Calculated properties

C2GaNb [#186], +1.5% (11-20) biaxial strain
functional: LAK
hole mass (harmonic mean over directions): 0.749 m_e

O6Si2Zr [#21], external pressure of 6 GPa
functional: LDA
remark: doubtful
hole mass (harmonic mean over directions): 1.587 m_e

AlGaInN5Sc2 [#8], +1.5% (001) biaxial strain
functional: GGA-PBE
hole mass (harmonic mean over directions): 0.496 m_e
energy relative to the unstrained cell: 5.533 meV/atom
mean in-plane stress, positive in tension: 5.244 GPa

O3SiZn [#44], -2% (010) biaxial strain
functional: PBEsol+D3
hole mass (harmonic mean over directions): 0.996 m_e

SSe4Zn5 [#160]
functional: WC
hole mass (harmonic mean over directions): 0.267 m_e

Al3GaIn2N6 [#8]
functional: GGA-PBEsol
remark: doubtful
hole mass (harmonic mean over directions): 1.129 m_e

MgO8Zn7 [#8]
functional: GGA-PBEsol
hole mass (harmonic mean over directions): 0.525 m_e

HfO8Ti2Zr [#21], +4.5% (001) biaxial strain
functional: GGA-PBE
remark: doubtful
hole mass (harmonic mean over directions): 2.097 m_e